Computed values

Q: What does DFT (r2SCAN) give for AgPN2 (I-4m2)?
A: The calculated smallest direct band-gap energy Eg,dir is 1.77 eV.

Task: estimate the hybrid DFT (HSE06) result for GaCrSiO5 (Pnnm).
Answer: calculated smallest direct band-gap energy Eg,dir 4.98 eV

Task: estimate the hybrid DFT (HSE06) result for langbeinite-type Cs2Mg2W3O12.
Answer: calculated smallest direct band-gap energy Eg,dir 6.41 eV

Q: What does hybrid DFT (HSE06) give for Zn2GeSe4 (No. 82)?
A: The calculated smallest direct band-gap energy Eg,dir is 2.05 eV and the calculated fundamental gap including spin–orbit effects is 1.91 eV.

Q: What does hybrid DFT (HSE06) give for NaSi6N4 (No. 9)?
A: The calculated smallest direct band-gap energy Eg,dir is 2.56 eV.

Task: estimate the HSE06+D3 result for NdTiO2N (No. 19) (remark: 4f levels left out).
Answer: calculated smallest direct band-gap energy Eg,dir 2.84 eV and calculated fundamental gap including spin–orbit effects 2.82 eV

Task: estimate the hybrid DFT (HSE06) result for AcInO3 (Pnma).
Answer: calculated smallest direct band-gap energy Eg,dir 3.92 eV and calculated fundamental gap including spin–orbit effects 3.92 eV

Task: estimate the hybrid DFT (HSE06) result for LiPb3SiSe4Br3 (No. 147).
Answer: calculated smallest direct band-gap energy Eg,dir 3.07 eV, density 5.30 g cm⁻³ and energy relative to competing phases 31 meV/atom

In experiments on SiS2 (orthorhombic, Ibam), the density is 2.04 g/cm³.
Q: What does HSE06+D3 give for SiS2 (P42/nmc)?
A: The calculated smallest direct band-gap energy Eg,dir is 2.64 eV, the density is 2.46 g cm⁻³ and the energy relative to competing phases is 33 meV/atom.

Q: What does hybrid DFT (HSE06) give for Gd3BiO6 (R-3m)?
A: The calculated smallest direct band-gap energy Eg,dir is 1.25 eV.

In experiments on MnTa2O6 (manganotantalite, Pbcn), the density is 8.003 g/cm³ (given as specific gravity).
Q: What does hybrid DFT (HSE06) give for manganotapiolite (MnTa2O6)?
A: The calculated smallest direct band-gap energy Eg,dir is 3.27 eV, the density is 8.02 g cm⁻³ and the energy relative to competing phases is 7 meV/atom.

Q: What does hybrid DFT (HSE06) give for RuBO3 (No. 167)?
A: The calculated smallest direct band-gap energy Eg,dir is 2.33 eV.

Task: estimate the hybrid DFT (HSE06) result for Ca3CdF8 (No. 221).
Answer: calculated smallest direct band-gap energy Eg,dir 7.52 eV

Task: estimate the hybrid DFT (HSE06) result for AlZr2O4(AsO4) (I-4).
Answer: calculated smallest direct band-gap energy Eg,dir 5.50 eV

Q: What does DFT (r2SCAN) give for PbO2 (P-1)?
A: The calculated smallest direct band-gap energy Eg,dir is 0.12 eV.

Q: What does r²SCANh give for CaSn(SO4)3 (R3)?
A: The calculated smallest direct band-gap energy Eg,dir is 4.71 eV and the density is 2.99 g cm⁻³.